First-principles data

Compound & Space group & Theory & Magnetic moment [μB per atom] \\
\hline
tetragonal TiVO$_4$ & I$\bar{4}$m2, No. 119 & DFT (PBE) & 0.16 \\